First-principles data

zinc-blende GaP (F-43m), vacancy of Ga, charge -2, spin 1/2, about C3v symmetry, nucleus: Ga with 4 P at 2.33 to 2.40 Å, 5.8 Å from the atom with the most spin, mean of 3 alike by HSE06 (remark: the isotropic part lacks core polarization) → isotropic ⁶⁹Ga hyperfine coupling a 30.4 MHz, axial ⁶⁹Ga hyperfine coupling b (A∥ = a + 2b) 3.60 MHz
InGaZnO4 (P2/m), vacancy of In next to a vacancy of O, Ga and Zn ordered in rows, charge 0, spin 1/2, on the In site with 6 O at a mean 2.19 Å and the O site with 3 In and 1 Zn at a mean 2.12 Å, about Cs symmetry, nucleus: Ga with 5 O at 1.86 to 2.22 Å, 4.61 Å from the atom with the most spin, mean of 2 alike by r2SCAN on HSE06 geometries (remark: the isotropic part lacks core polarization; in a test radical the isotropic part was over 25% off the all-electron value) → isotropic ⁶⁹Ga hyperfine coupling a -7.43 MHz, axial ⁶⁹Ga hyperfine coupling b (A∥ = a + 2b) 0.39 MHz
wurtzite GaN (P6₃mc), Nᵢ-Al_Ga complex, charge +1, spin 1, about Cs symmetry, nucleus: Ga with 4 N at 1.90 to 1.98 Å, 2.68 Å from the atom with the most spin by HSE06 (remark: the isotropic part lacks core polarization) → isotropic ⁶⁹Ga hyperfine coupling a 44.1 MHz, axial ⁶⁹Ga hyperfine coupling b (A∥ = a + 2b) 11.0 MHz
β-Ga₂O₃ (C2/m), V_Ga, charge -2, spin 1/2, on the Ga site with 4 O at a mean 1.84 Å, about Cs symmetry, nucleus: Ga with 6 O at 1.87 to 2.21 Å, part of the defect, 6.55 Å from the atom with the most spin by DD-PBE0 on HSE06 geometries (remark: the state is in doubt; the isotropic part lacks core polarization) → isotropic ⁶⁹Ga hyperfine coupling a -0.57 MHz, axial ⁶⁹Ga hyperfine coupling b (A∥ = a + 2b) 0.07 MHz